* tetragonal Ga5NiSc (P4/mmm): r²SCAN compression modulus 98 GPa